DFT results

antimonselite (antimony selenide), Ta in an interstitial position, under the most favourable growth conditions for the dopant, Δμ_Ta = -1.85 eV relative to the elemental phase / r2SCAN+rVV10 with HSE06 band edges (remark: a lower state may be missing; an unsure finite-size correction; not checked against measurements) / defect formation energy at the valence band maximum (q = +5) -1.62 eV